- PtNi₃Ge₄ (Pmc2₁): SevenNet-0 (machine-learned potential) formation energy -0.35 eV atom⁻¹
- CrSn₂ (P6₄22): r2SCAN (remark: not the ground state) density of states at the Fermi level 0.600 states/eV per atom, largest local spin magnetic moment μ_spin 3.767 Bohr magnetons
- SiO₂ (P6₃22), (0001)-plane biaxial strain: +1.2%: PBEsol electron band mass 0.57 m0; vs lab value: SiO2 (amorphous): electron mass 0.5 m_e (film, tunnelling effective mass, thermally grown thin oxide, Fowler-Nordheim tunnelling)
- Hg2PBr (R3m): TPSS density of electronic states g(E) within roughly 0.2 eV on either side of the Fermi level 0.117 states/eV per atom
- Au₅Ag₆In₃ (P3m1), (0001)-plane biaxial strain: -0.75%: PBEsol density of electronic states g(E) within roughly 0.4 eV on either side of the Fermi level 0.267 states/eV per atom, mean in-plane normal stress in the tension-positive convention -1.024 GPa
- Cd₆SSe₄Te (P3m1): r2SCAN calculated lowest direct band-gap energy E_dir 0.357 eV
- ZrFeP (Pnma): PBE net magnetization 0.00 μB/atom
- NbVN₂ (P6̄m2): r2SCAN formation energy -1.31 eV atom⁻¹
- FeAl2B6 (C2/m): PBE calculated band gap 0.00 eV
- Heusler AuAgZn₂, (001)-plane biaxial strain: +1.6%: BLYP (remark: doubtful) strain energy per atom -3.035 meV per atom
- InAlN₂ (P3m1): PBEsol volume per atom 12.9 Å³ per atom
- Ba2LaTaO6 (R-3), +1% biaxial strain in the (0001) plane: PBEsol strain energy per atom 2.168 meV per atom, mean in-plane normal stress in the tension-positive convention 2.276 GPa